With PBEsol, we obtain for LaAlO3 crystallized in a perovskite lattice (stress-free, space group Imma, pseudocubic axes a ≤ b ≤ c, single domain at 0 K and fixed strain) (remark: not checked against measurements) a b-axis relative permittivity between −1 and +1 MV/cm of 27.0, an induced polarisation along the b axis at 1 MV/cm of 2.31 μC/cm² and an ESD at 1 MV/cm along b of 1.15 J/cm³.

Calculations on the 2-cation-layer free-standing R3 HfO2(111) slab (planes indexed in a 5.1 Å × 5.1 Å × 5.1 Å cell, no surface passivation, +/− faces refer to the polarization as cleaved) with r2SCAN on r2SCAN+rVV10 geometries (remark: not checked against measurements; the film left that phase as it relaxed, and what it became depends on the search) yield a surface excess energy per unit area relative to the parent crystal, averaged over both sides of 1.105 J/m2, a total energy relative to the bulk m-phase (P21/c) of 963.3 meV per cation and a vacuum level of the positively polarized surface relative to the negatively polarized surface of 0.00 eV.

With PBEsol + a Boltzmann size-effect model, we obtain for LaCu2 (P6/mmm) (orientation-averaged, single crystal, diffuse surface scattering (p = 0)) (remark: not checked against measurements; its bulk resistivity comes from a calculation that missed its lab check) a 295 K resistivity of a square nanowire, 5 nm × 5 nm cross-section of 41.8 micro-ohm cm, a 295 K resistivity of a square nanowire, 10 nm × 10 nm cross-section of 29.8 micro-ohm cm, a 295 K resistivity of a square nanowire, 20 nm × 20 nm cross-section of 23.9 micro-ohm cm and a 295 K resistivity of a square nanowire, 50 nm × 50 nm cross-section of 20.6 micro-ohm cm.

Calculations on an O atom (bonded to 1 In, 1 Ga and 1 Zn; to 1 Ga and 2 Zn without the defect; 2.65 Å from the defect) at an O vacancy (charge 0; the missing O was bonded to 2 In and 1 Ga; nearest metals In at 1.5 Å, Ga at 1.9 Å, Zn at 3.0 Å, In at 3.1 Å and Ga at 3.4 Å) in a-InGaZnO4 (low density, 4.75 g/cc) with LAK on r2SCAN geometries (remark: such values missed their lab check; a learned potential made the glass; includes a lasting rearrangement of the glass) yield a ¹⁷O NMR quadrupolar coupling parameter C_Q of 4.77 MHz.

With optB88-vdW//rev-vdW-DF2, we obtain for BH3/Ir(211) (remark: the same calculation in rev-vdW-DF2 missed its lab check; some starts fell apart, so it may be short-lived) an energy of adsorption (negative = exothermic) of -2.20 eV.

Calculations on a free-standing (001) film of 6 cation layers cut from monoclinic (P21/c) Hf0.5Zr0.5O2 (Hf and Zr in alternate planes, with 2 × (O added as a peroxide) on each face per 27 Å² cell) with one-shot HSE06 on r2SCAN+rVV10 orbitals and geometries (remark: not checked against measurements) yield an E_surf (mean of both faces, relative to the crystal and free O2 at 0 K) of 2.08 J/m2, a relative energy (references: bulk monoclinic P21/c and free O2, 0 K) of 576.4 meV per cation, a parent bulk phase energy with the monoclinic (P21/c) bulk set to zero of 0.1 meV per cation, an E_ads per O bound as peroxide (vs. bare film + O2, negative if favorable) of 0.448 eV and an ionisation energy minus that of the adsorbate-free film (taken from the bulk valence band edge, mean of both sides) of 1.15 eV.

Calculations on interstitial W in amorphous Ti35Al15N50 (relaxed from the largest voids, site-averaged) with r2SCAN (remark: a learned potential made the glass) yield a Bader charge of W at the saddle point of the lowest-barrier hop of 0.62 e, a V_B(W) at the TS of the lowest-E_a hop of 19.0 Å3, an atomic magnetic moment of W at the saddle of the minimum-barrier hop of 0.3 μ_B and a d_min(W–X), X = any atom, at the lowest-energy-barrier saddle point of 1.99 angstrom.

With B3LYP-D4/C-PCM, we obtain for the first intermediate in the aqueous cleavage of the Si-N bond of SiF3-N(SiH3)2 (a cluster model of silicon nitride) by acid hydrolysis with H3O⁺ (3 further explicit waters, etchant at 1 mol/L, associative path; at this point: adduct) a Si–N(leaving group) distance of 1.712 angstrom, a new Si–O bond length of 1.941 angstrom and an angle subtended at the central atom by the added group and the leaving group of 89 degrees.

With r2SCAN, we obtain for a Si dangling bond (backed by three Si, a centre of the Pb family) near the interface of HfO2/SiO2 on Si(110) (0.9 Å into the Si from interface 4, the lower (110) face of Si against SiO2) (remark: one site in one model; the same calculation in HSE06 failed its lab check) an E_t − E_v (0/-1), Si of 0.76 eV.

Calculations on As_Si-Te_Si in diamond cubic silicon (Fd-3m) (charge +1, atom: Si with 3 Si at 2.33 to 2.35 Å and 1 Te at 2.59 Å, 2.6 Å from the defect) with HSE06 ΔSCF on r2SCAN geometries (remark: such values missed their lab check; one k-point can split like atoms by about 0.3 eV; the frozen core may make Si's shifts 10 to 20% too large) yield a Si 2p core-level shift relative to the perfect crystal of 0.85 eV.

With HISS, we obtain for a Ga dangling bond (backed by three N) with added Cl near the interface of Al2O3 on Al0.25Ga0.75N(0001) (0.8 Å deep in Al0.25Ga0.75N, interface 1, Ga-face (0001) Al0.25Ga0.75N/Al2O3) (remark: one site in one model; shallow levels aren't counted; a lower structure may be missing; the passivant also bonds to other atoms) a stable defect charge at E_F − E_V = 0, with E_V that of Al0.25Ga0.75N of 2 e and a stable charge q at the Al0.25Ga0.75N conduction-band edge Fermi level position of 0.00 e.

Calculations on YZn3 (Pnma) (r2SCAN-relaxed structure, b < a < c) with r2SCAN yield a Fermi velocity averaged over the Fermi surface of 5.08 ×10⁵ m/s.

Calculations on interstitial N in β-Si3N4 (P63/m) (net spin 0 μB at charge +1 and 1 μB at charge 0) with DD-r2SCAN + one-dimensional multiphonon theory with HSE06 coupling (remark: other routes probably dominate; such values missed their lab check badly, and real capture can be far faster) yield a direct non-radiative multiphonon capture cross-section for holes at room temperature, defect initially in charge state 0 of 8.7e-18 cm².

With rev-vdW-DF2, we obtain for the band of the antisymmetric In-C stretch of CH3 bonded to In (one mode per cell) at the reacting site after the step O-H* + InMe3 → O-InMe2* + CH4 on (101)-oriented alpha-cristobalite SiO2 with 4.9 Q3 Si-OH surface sites per nm² (cell covering 1.6 square nanometres) (remark: such values missed their lab check in r2SCAN+rVV10; the product may have lower forms) a wave number (harmonic) of 519 cm⁻¹.

Calculations on O impurity in the Σ5 (001) twist GB of fcc Cu (1 solute atom per 0.64 nm²) with RPBE (remark: the same calculation in r2SCAN missed its lab check) yield a minimum segregation energy over all sites, relative to an interstitial site in bulk Cu (negative if bound) of -0.72 eV.

Calculations on TaNBr3(ads) → TaNBr2(ads) + Br(ads) on ε-TaN(10-11) (N termination) with rev-vdW-DF2 (remark: this method missed its lab check; no saddle was found on the path) yield an activation energy along the proposed path, from the adsorbed reactant of 0.00 eV.